Calculated properties

| Compound | Case | Method | Remark | E(+3/+1) − E_V, with E_V of amorphous InGaZnO4 [eV] | E(+1/0) − E_V, with E_V of amorphous InGaZnO4 [eV] |
|---|---|---|---|---|---|
| V_O–N complex (2 N in place of 2 O next to the vacancy) near the a-SiO2/a-InGaZnO4 interface in model 2 | depth in a-InGaZnO4 = 0.5 Å, relative to interface 1 | HISS | one site in one model; the same calculation in HSE06 missed its lab check | 1.44 | 2.41 |